Simulation summary

- AlTb2 (Pnma), (112) surface: r2SCAN meta-GGA γ_surf 1.25 J m-2
- VGaF6 (R-3): Boltzmann equation in the hybrid HSE06 (remark: without scattering by spins) ratio of κ_L along the most conductive direction to that along the least conductive at room temperature (Boltzmann transport, HSE06) 1.35, smallest principal value of the HSE06 BTE lattice thermal conductivity tensor at room temperature 6.76 W/mK, κ_l,avg (HSE06, T = 300 K) 7.54 W/mK
- GaLaSe2 (R-3m): HSE06 hybrid DFT average volume per atom 29.7 A^3/atom
- YBiSe3 (R3m): r²SCAN's bands fitted to HSE06's (with spin-orbit coupling) E_g of the adopted band structure in HSE06 with spin-orbit interaction 0.71 eV
- Sc2Ti2O7 (Fd-3m): r2SCAN meta-GGA net spin moment 0.00 μB per atom
- MgZrB2O6 (R-3): r2SCAN meta-GGA phononic thermal conductivity κ_ph parallel to the crystallographic a axis at room temperature from the BTE at the r2SCAN level 9.93 W/mK, lattice thermal conductivity along the b axis at room temperature (BTE, r2SCAN) 9.93 W/mK, phonon thermal conductivity along the c axis at room temperature from r2SCAN Boltzmann transport calculations 7.77 W/mK, thermal-conductivity-weighted median phonon mean free path at room temperature from r2SCAN BTE calculations 31.9 nm, isotopically pure average lattice thermal conductivity at room temperature (r2SCAN, BTE) 9.48 W/mK, Γ_4ph/Γ_total of heat-carrying phonons at room temperature (r2SCAN, BTE) 4.0 %
- In5P3S3 (Pmm2): HSE06 hybrid DFT heat of formation -0.47 eV atom⁻¹
- Zn6RhCa2 (R-3m): r2SCAN meta-GGA highest Γ-point phonon frequency without LO–TO splitting 247 cm-1, lowest optical phonon frequency 48 cm-1, ν(Ca) for oscillation in unison with its own images 172.7 cm-1
- NpAc6O12 (R-3): r2SCAN meta-GGA heat of formation -3.62 eV atom⁻¹
- ThSb (Fm-3m): r²SCAN+rVV10 shear modulus 35 GPa, Young's modulus 92 GPa
- GaMo2C MAX phase (P63/mmc): r²SCAN with the coupling to phonons r2SCAN electronic specific heat coefficient γ, including any spin-orbit correction 9.71 mJ/(mol K²)
- In3Se2 (R-3m), (01-18) surface: r²SCAN+rVV10 (remark: perhaps lowered by a distortion) γ_surf 0.24 J m-2
- Sc2BiO2 (I4/mmm): r2SCAN meta-GGA density 6.42 g/cc, energy relative to competing phases 22 meV per atom, cohesive energy per atom 5.98 eV atom⁻¹, density of states at the Fermi level 0.11 per eV per atom
- Mn3Ta5 (P-4m2): Meep, on r²SCAN extinction ratio of the wire grid at 365 nm 30.9 dB, wire-grid transmittance T at λ = 365 nm 67 %
- ZnMn2O4 (I41/amd): r2SCAN meta-GGA calculated band gap E_g 1.24 eV [experiment: band gap 1.7 eV (spinel, p-type)]
- YBi3O6 (Ia-3): HSE06 hybrid DFT calculated minimum direct band gap 3.66 eV
- As2Se2S (C2/m), (20-1) surface: r²SCAN+rVV10 γ_surf 0.31 J m-2
- BaCaSi (Pnma): HSE06 hybrid DFT average volume per atom 33.1 A^3/atom
- SnMg3Cs2P4 (Cm): r2SCAN meta-GGA shear modulus 23 GPa, Young's modulus 58 GPa
- InBa (Cmcm): r²SCAN with the coupling to phonons r2SCAN electronic specific heat coefficient γ, including any spin-orbit correction 1.64 mJ/(mol K²)
- Al5Sc3O12 (Ia-3d): HSE06+D3 average volume per atom 9.7 A^3/atom
- CaNaBO3 (Pc): r²SCAN, static, by perturbation theory static-limit second-order nonlinear coefficient d for identical polarisations at the optimum orientation 0.79 pm/V, static Kurtz–Perry coefficient d_KP 0.36 pm/V
- Nb4As3 (Cmcm): r²SCAN+rVV10 shear modulus 87 GPa, Young's modulus 225 GPa
- kyanite (Al2SiO5): r2SCAN meta-GGA calculated band gap E_g 6.63 eV [experiment: band gap 9.4 eV (kyanite, 300 K, normal-incidence specular reflectance)]